Task: estimate the finite-field PBEsol result for those unreacted O-H bonds that were held in place (4 per cell) around the step O-H* + O-ZnEt* → (O)2Zn* + C2H6 (earlier: ZnEt2 binds at O-H and loses Et as C2H6) on amorphous InGaZnO4 with 6.9 OH per nm² (1.2 nm² cell) (remark: not checked against measurements; one small patch, and a learned potential made the glass; each bond is taken as a local mode).
Answer: summed infrared intensity of their stretches (before the step, field normal to the surface) 28 km/mol

Task: estimate the r2SCAN-D4//ωB97X-D3(BJ) result for the gas-phase insertion SiCl(CH3)3 + SiHCl → CH3SiHClSiCl(CH3)CH3 (remark: the same calculation in ωB97M-V missed its lab check on activation energies).
Answer: activation enthalpy at 298 K (from separated reactants, singlet path) 37.7 kJ/mol

Q: What does r2SCAN+rVV10//rev-vdW-DF2 give for the reaction Cu(hfac)(cod)* → Cu(cyclo[CCH2CH2CHCHCH2CH2CH])(hfac)* + H* on Al-terminated θ-CuAl2(001) precovered with 1.6 CH3CH(CH2)CH3 per nm² (1.83 nm² cell, cod: 1,5-cyclooctadiene, hfac: hexafluoroacetylacetonate) (remark: the same calculation in rev-vdW-DF2 missed its lab check on clean surfaces' barriers; the layer has a lower arrangement that the search missed; the barrier may be too high, as the path starts above the reactants' lowest state; the barrier may be too low, as DFT didn't follow the whole path)?
A: The energy of the transition state relative to the gas-phase reactant is -2.63 eV.

Q: What does LAK on r2SCAN geometries give for 4H-SiC (P63mc) with a substitutional Tl concentration of 3.0×10²¹/cm³ (6.25% of C lattice sites) (periodic neutral impurity centers of 3m symmetry, hexagonal site with a first shell of 4 Si, pristine r2SCAN lattice vectors, non-SOC calculation) (remark: not checked against measurements; the structure may be peculiar to so small a cell; another form is close in energy, and other methods may prefer it)?
A: The theoretical mean energy of the third-lowest impurity band in the gap (above the valence band edge) is 2.72 eV, the theoretical bottom of the third-lowest impurity band in the gap (above the valence band edge) is 2.25 eV, the theoretical top of the third-lowest impurity band in the gap (above the valence band edge) is 3.44 eV, the filling of the third-lowest impurity band in the gap is 55 %, the share on Tl of the third-lowest impurity band in the gap is 30 % and the share on Tl's neighbors of the third-lowest impurity band in the gap is 26 %.

Task: estimate the BEEF-vdW on rev-vdW-DF2 geometries result for an ordered monolayer of the sulfonic acid C6H6O3S (R-SO3H → RSO3* + H*, R = phenyl, H* on a surface anion) on clean (100) facet of MgO (remark: not checked against measurements; a small difference, which magnifies errors).
Answer: reaction energy per added molecule (on going from 3.25 to 3.79 per nm², negative if favourable) -2.4 eV and reaction energy per added molecule (on going from 3.79 to 4.55 per nm², negative if favourable) 0.5 eV

Task: estimate the RPBE//rev-vdW-DF2 result for AlH3(N(CH3)3) adsorbed on Al/Co-terminated CoAl(110) precovered with 3.3 PF3 per nm² (0.91 nm² surface supercell) (remark: the same calculation in rev-vdW-DF2 missed its lab check on clean surfaces).
Answer: adsorption energy (negative if bound) -1.99 eV

Task: estimate the r2SCAN+rVV10 result for polar orthorhombic (Pca21) Hf0.5Zr0.5O2 with Be on 3.12% of the cation sites and compensating vacancies on 1.56% of the O sites (Zr16Hf15BeO63 SQS supercell, one configuration, matched to the polar phase's (111) plane at +2% biaxial strain, own lowest-energy orientation) (remark: not checked against measurements).
Answer: energy relative to the polar Pca21 film 0.0 meV per formula unit

Q: What does rev-vdW-DF2 give for the band of the bend of OH bonded to Si (mixed with the Si-O stretch of OH bonded to Si; the lower in wavenumber of 2 such; one mode per cell) at the reacting site after the step O-Hf(C5H5)(OH)2* + H2O → O-Hf(OH)3* + CpH (earlier: HfCp(NMe2)3 binds at O-H and loses NMe2 as HNMe2, then H2O replaces the grafted group's NMe2 with OH, releasing HNMe2 (twice)) on α-cristobalite SiO2(101) with 4.9 single silanols per nm² (1.6 nm² cell) (remark: such values missed their lab check in r2SCAN+rVV10; the product may have lower forms)?
A: The harmonic wavenumber is 974 cm-1.

Q: What does HSE06 hybrid DFT give for V_O near the a-ZrO2/a-SiO2 interface (4.0 Å from interface 2 in a-ZrO2, coordinated by 3 Zr) (remark: one site in one model; this method missed its lab check)?
A: The effective correlation energy U (charge 0) is 1.25 eV.

Q: What does r2SCAN + one-dimensional multiphonon theory with HSE06 coupling give for C substituting for O (C_O) in hexagonal La2O3 in P-3m1 (M_tot = 0 μ_B at q = +4, M_tot = 1 μ_B at q = +3, metastable state at q = +3) (remark: it has rearranged away from the named sites; one charge is never the lowest (negative U); the host also self-traps holes; the repulsion is overstated; such values missed their lab check badly, and real capture can be far faster)?
A: The direct multiphonon capture cross-section at 300 K (hole capture at charge +3) is 1e-22 cm².

Q: What does spin-polarized r2SCAN+rVV10 on geometries relaxed without spin give for a shorted capacitor of wurtzite Ga0.67Sc0.33N (0001) between Pd(111) electrodes (8 cation planes thick, ordered alloy with zigzag chains of the rarer cation, fcc Pd strained to fit the film, abrupt single-domain model) (remark: the same calculation in r2SCAN+rVV10 missed its lab check; includes any change in the interface's bonding)?
A: The change in the electron barrier on polarization switching (pointing away from the electrode minus toward it) is 0.16 eV.

Q: What does r2SCAN on HSE06 geometries give for Lu substituting for Hf (Lu_Hf) in orthorhombic Hf1 O2 in Pca2_1 (charge 0, spin 1/2, about C1 symmetry, nucleus: O with 3 Hf at 2.12 to 2.24 Å and 1 O at 2.34 Å, with the most spin) (remark: a lower, rearranged state exists; the defect's images may have set the spin's place; the electron may be partly the host's own; in a test radical the isotropic part was over 25% off the all-electron value)?
A: The isotropic ¹⁷O hyperfine coupling a is -71.4 MHz and the axial ¹⁷O hyperfine coupling b (A∥ = a + 2b) is -73.7 MHz.

Task: estimate the RPBE on r2SCAN geometries result for one impact of a neutral 15 eV Ar atom on initially clean buckled-dimer Si(100)-p(2×2) with 10.2 Cl atoms added per nm² (normal incidence, aimed 0.1 Å from the highest atom (Cl), path passing 0.10 Å from Cl 1.0 Å above the top and 1.68 Å from Si at the top, slab at 0 K, at peak force on the projectile) (remark: not checked against measurements; one trajectory, not a mean).
Answer: potential energy (relative to the slab at rest and the projectile far away) 7.50 eV

Q: What does LDA on r2SCAN+rVV10 geometries give for a polar Pca2_1 Hf0.5Zr0.5O2(001) slab between the Ti faces of two TiC(111) electrodes shorted together (8 cation planes thick, ordered alloy, rock-salt TiC strained to fit the film, abrupt single-domain model, polarization counted from cubic fluorite, polarized from bottom to top, with one O moved from the film's outermost layer into the electrode at the top interface, one per 79 Å², neutral cell) (remark: the same calculation in r2SCAN+rVV10 missed its lab check; an electrode reconstructed; the defect may be spread over several sites; the film became distorted at an interface)?
A: The energy to move that O into the electrode is 0.51 eV.

Task: estimate the r2SCAN with HSE06 band edges result for Mn substituting for Ti (Mn_Ti) in rhombohedral BaTiO3 (remark: not converged with the cell's size; less sure for a partly filled d or f shell; a charge may not be stable; the host's gap is unsure; this method missed its lab check).
Answer: transition level above valence band (+3/+2) 0.60 eV and transition level below conduction band (+3/+2) 3.36 eV

Task: estimate the r2SCAN+rVV10 result for the reaction N-InMe2* + N2H4 → N-InMe(NHNH2)* + CH4 (co-reactant's ligand exchange; following N-H* + InMe3 → N-InMe2* + CH4; the grafted In is bonded to one N and two NH2 of the surface) on β-Si3N4(0001) surface with 6.0 NH2/nm² and 6.0 NH/nm² (1.50 nm² surface cell) (remark: this method missed its lab check on barriers; other bonds change too).
Answer: activation barrier (from the adsorbed state) 1.46 eV

Task: estimate the r2SCAN+rVV10 result for the reaction Ti(NMe2)3* → Ti(NMe2)2* + NMe2* (further dissociation; following Ti(NMe2)4 → Ti(NMe2)3* + NMe2*; the grafted Ti is bonded to three Cu of the surface) on clean copper (111) surface (surface cell area 0.88 nm²) (remark: a structure isn't fully relaxed; the saddle may be that of another motion).
Answer: Ti-N distance at the transition state (a bond that the reaction breaks) 3.36 Å and lower bound on the transition state's imaginary frequency 35 cm-1

Q: What does LAK on r2SCAN geometries give for a Zn atom (bonded to 5 O; 2.74 Å from the defect) at an O vacancy holding two H (charge +2; as one H on metal and a hydroxyl; the missing O was bonded to 1 In and 2 Zn; nearest metals Zn at 1.9 Å, Zn at 2.0 Å, In at 2.2 Å, Zn at 2.7 Å and Zn at 3.1 Å) in a-InGaZnO (In:Ga:Zn = 5:1:6) (remark: such values missed their lab check; a learned potential made the glass; the sign means little, as η is near 1)?
A: The quadrupole coupling C_Q of ⁶⁷Zn is 24.8 MHz.

Q: What does a mean-field microkinetic model on rev-vdW-DF2 (worse than guessing on published processes) give for Rh thermal ALD on Rh(211) with Rh(acac)(COD) as the precursor and N2H4 as the co-reactant (doses: 10 Pa for 2 s then 100 Pa for 10 s, with 5 s purges, acac: acetylacetonate, cod: 1,5-cyclooctadiene) (remark: this model missed its lab check; every site acts as a step edge in the model; the precursor already loosens a ligand as it lands; the model has no sink for the precursor's carbon, so any that stays limits growth; no sign that the precursor is stable; rests on which adsorbates are assumed to crowd each other; the precursor may go on decomposing, so the real window may end far lower; the film may be impure)?
A: The highest temperature of the ALD window (scanned from 50 to 400 °C) is 400 °C.

Task: estimate the RPBE//rev-vdW-DF2 result for H loss from adsorbed SiH2I2 to give SiHI2* and H* on the Co/Si termination of CoSi(100) after preadsorption of 3.4 CO/nm² (1.17 nm² surface supercell) (remark: the clean surface's value is doubtful).
Answer: energy of the transition state less that on the clean surface, both relative to the gas -0.27 eV

Q: What does r2SCAN + T-matrix give for the indium monovacancy (V_In) in bixbyite In2O3 in Ia-3 (In(S6) site, q = -3) (remark: not checked against measurements; the defect's scattering is probably a little low; a charged defect's resonance can depend on the cell's size; a lower structure may have been missed; this charge state may not be the stable one)?
A: The lowest resonant phonon-scattering frequency (sharp or broad, from the scattering phase shifts) is 3.9 THz.

Task: estimate the ωB97M-V//ωB97X-D3(BJ) result for the reaction SiH2I2(g) + SiH2Cl2(g) → SiHCl2SiHI2(g) + H2(g) (remark: not checked against measurements).
Answer: activation enthalpy at 298 K (from separated reactants, singlet path) 267.2 kJ/mol

Q: What does r2SCAN ΔSCF give for an O atom (neighbours Ga at 1.79 Å (which has 4 O), Ga at 1.95 Å (4 O), Zn at 1.99 Å (4 O); 2.53 Å from the defect) at an O vacancy holding one H (charge -1; as H on metal; the missing O was bonded to 3 Ga; nearest metals Ga at 1.5 Å, Ga at 2.0 Å, Zn at 2.7 Å, Ga at 2.8 Å and Zn at 3.4 Å) in amorphous Ga-Zn oxide (Ga:Zn = 2:1) (remark: not checked against measurements; a learned potential made the glass; metals trap two of the electrons; without the cell's charged background, about 0.2 eV higher per unit of positive charge)?
A: The core-level O 1s binding-energy shift (relative to its element's mean in the defect-free film) is -0.72 eV.

Task: estimate the r2SCAN meta-GGA result for an O atom (bonded to 3 Ga; 2.84 Å from the defect) at an O vacancy holding two H (charge 0; as two H on metals; the missing O was bonded to 3 Ga; nearest metals Ga at 1.9 Å, Ga at 2.3 Å, Ga at 2.4 Å, Ga at 2.9 Å and Ga at 3.0 Å) in amorphous In-Ga mixed oxide with a molar In-to-Ga ratio of 1:2 (remark: such values missed their lab check; a learned potential made the glass).
Answer: quadrupole coupling C_Q of ¹⁷O 6.38 MHz and field-gradient asymmetry η 0.26